Simulation summary

Measurements on ZrSiO4 (zircon, I41/amd) find a density of 4.69 g/cm³ (298 K).
Q: What does DFT-PBEsol give for ZrSiO4 (zirconium silicate) [Cmmm]?
A: The ρ_calc is 4.927 g/cm³, the mean NN distance is 1.853 Å, the a is 6.372 Å, the lattice parameter b is 6.552 Å, the lattice parameter c is 2.959 Å and the average nearest-neighbor distance at the 6-coordinate Si site is 1.844 Å.